Calculated properties

Task: estimate the r2SCAN+rVV10 shifted to the HSE06 gap result for Mg3Hg2Se5 [I-4m2].
Answer: refractive index in the long-wavelength limit 2.48, high-frequency dielectric constant 6.16, n at 589 nm 2.67, long-wavelength Δn 0.034, birefringence value (Δn) at λ = 589 nm 0.128 and direct-transition absorption onset at α = 1 × 10⁴ cm⁻¹ 1.47 eV

Q: What does r2SCAN+U shifted to the HSE06 gap give for monoclinic CuF6FeTl [C2]?
A: The refractive index in the long-wavelength limit is 1.56, the high-frequency dielectric constant is 2.44, the n at 589 nm is 1.58, the long-wavelength Δn is 0.041, the birefringence value (Δn) at λ = 589 nm is 0.045 and the Abbe number is 41.

Q: What does r2SCAN+rVV10 shifted to the HSE06 gap give for monoclinic Ba2GeSe4 [P21/m]?
A: The refractive index in the long-wavelength limit is 2.38, the high-frequency dielectric constant is 5.67, the n at 589 nm is 2.55, the long-wavelength Δn is 0.060, the birefringence value (Δn) at λ = 589 nm is 0.095 and the direct-transition absorption onset at α = 1 × 10⁴ cm⁻¹ is 2.40 eV.

Task: estimate the r2SCAN+U shifted to the HSE06 gap result for NiFeO(PO4) [Pnma].
Answer: refractive index in the long-wavelength limit 1.91, high-frequency dielectric constant 3.64, n at 589 nm 1.97, long-wavelength Δn 0.131, birefringence value (Δn) at λ = 589 nm 0.178 and Abbe number 19

Q: What does r2SCAN shifted to the HSE06 gap give for rhombohedral AsF3O4Sn3 [R3]?
A: The refractive index in the long-wavelength limit is 1.86, the high-frequency dielectric constant is 3.47, the n at 589 nm is 1.92, the long-wavelength Δn is 0.015, the birefringence value (Δn) at λ = 589 nm is 0.013 and the Abbe number is 21.

Q: What does r2SCAN+U shifted to the HSE06 gap give for orthorhombic Cl8Li5Mn [Cmmm]?
A: The refractive index in the long-wavelength limit is 1.80, the high-frequency dielectric constant is 3.24, the n at 589 nm is 1.88, the long-wavelength Δn is 0.146, the birefringence value (Δn) at λ = 589 nm is 0.224 and the direct-transition absorption onset at α = 1 × 10⁴ cm⁻¹ is 2.66 eV.

Q: What does r2SCAN+rVV10 shifted to the HSE06 gap give for NaPdPSe4 [I4/mcm]?
A: The refractive index in the long-wavelength limit is 2.56, the high-frequency dielectric constant is 6.56, the n at 589 nm is 2.89, the long-wavelength Δn is 0.594, the birefringence value (Δn) at λ = 589 nm is 0.909 and the direct-transition absorption onset at α = 1 × 10⁴ cm⁻¹ is 2.45 eV.

Q: What does r2SCAN shifted to the HSE06 gap give for K2Mo2O7 [C2/m]?
A: The refractive index in the long-wavelength limit is 1.74, the high-frequency dielectric constant is 3.02, the n at 589 nm is 1.78, the long-wavelength Δn is 0.109, the birefringence value (Δn) at λ = 589 nm is 0.116 and the Abbe number is 29.